Simulation summary

r²SCAN predicts that hexagonal Mn2Cu3Al (space group P63/mmc, #194) has a formation energy of -0.2 eV/atom.